{"formula": "FeCoB", "sg": "Ima2", "case": "neutral Fe vacancy defect (v_Fe), biaxial ε∥ = +1.5% on (001) ≡ {100}_tet, 24 atoms/cell", "xc": "PBEsol", "electronic DOS in a window of about ±0.4 eV centered on the Fermi energy [states/eV per atom]": 0.862, "DOS spin polarization near EF [%]": -28.70, "total spin moment per cell [μB]": 20.2, "largest on-site spin moment [μB]": 1.964}
{"formula": "Ti4C3N", "sg": "Pm-3m", "xc": "PBEsol", "electronic DOS in a window of about ±0.4 eV centered on the Fermi energy [states/eV per atom]": 0.241}
{"formula": "TiRu2Al", "sg": "P4/mmm", "case": "Ag-for-Ru substitution (Ag_Ru), x_Ag = 6.25%", "xc": "r2SCAN", "remark": "doubtful", "electronic DOS in a window of about ±0.4 eV centered on the Fermi energy [states/eV per atom]": 0.360}
{"formula": "TaWSSe3", "sg": "P3m1", "case": "Sb-for-W substitution (Sb_W), 1 of 4 replaced", "xc": "LDA", "electronic DOS in a window of about ±0.4 eV centered on the Fermi energy [states/eV per atom]": 0.485}
{"formula": "NbMoS4", "sg": "C2/m", "xc": "LDA", "remark": "doubtful", "electronic DOS in a window of about ±0.4 eV centered on the Fermi energy [states/eV per atom]": 0.451}
{"formula": "CaPdPb", "sg": "P-62m", "xc": "PBEsol", "electronic DOS in a window of about ±0.4 eV centered on the Fermi energy [states/eV per atom]": 0.441}
{"formula": "IrO2 (iridium(IV) oxide)", "sg": "P42/mnm", "case": "neutral Ir vacancy defect (v_Ir), 24-atom simulation cell", "xc": "LDA", "electronic DOS in a window of about ±0.4 eV centered on the Fermi energy [states/eV per atom]": 0.535}
{"formula": "TiTaSi4", "sg": "F222", "case": "Ga-for-Si substitution (Ga_Si) (14-fold site), 1 of 24 replaced", "xc": "r2SCAN", "electronic DOS in a window of about ±0.4 eV centered on the Fermi energy [states/eV per atom]": 0.250}